Compound, System, Method, Remark, Result
crystalline SiGe (F-43m) containing 6.25 Zn_Si impurities per hundred Si sites (1.5×10²¹ cm⁻³), "chemically ordered alloy, periodic neutral impurities, r2SCAN lattice of the undoped host, spin-orbit coupling neglected", HSE06 on r²SCAN geometries, not checked against measurements, energy separation of the L valley from the lowest conduction band minimum in the undoped crystal 0.426 eV; conduction valley shift (E_L − E_c)_doped − (E_L − E_c)_undoped 0.049 eV
SiO2 on Si0.75Ge0.25(110) strained to Si, "Si dangling bond (backed by three Si, a centre of the Pb family) near the interface, 0.9 Å into the Si0.75Ge0.25 from interface 1, total charge 0, reaction: Si-H → bare Si + H on a nearby anion", DFT (r2SCAN), one path at one site in one model; the same calculation in HSE06 missed its lab check, forward energy barrier 2.04 eV